DFT results

| Crystal | Symmetry | System | Theory | Result |
|---|---|---|---|---|
| InP | I-4m2 | zinc at the indium position, +2% biaxial strain in the (001) plane, 1/16 doping | PBEsol | a 4.233 Å; unit-cell edge length c 5.676 Å; mean dopant-site bond length (CN = 4) 2.397 Å; volume change per atom -1.313 % |
| ordered NaMnAs0.5Sb0.5 | P4mm | - | PBEsol | a 4.171 Å; unit-cell edge length c 7.249 Å |
| MgO | - | copper at the magnesium position, 1 of 27 replaced | r2SCAN | a 4.196 Å; mean dopant-site bond length (CN = 6) 2.126 Å; volume change per atom 0.110 % |
| MgSb2 | P21/m | - | PBEsol | a 4.581 Å; b-axis lattice constant 4.033 Å; unit-cell edge length c 8.440 Å; density 5.713 g cm⁻³; ⟨d_NN⟩ 2.929 Å; conventional unit cell angle β 93.08 ° |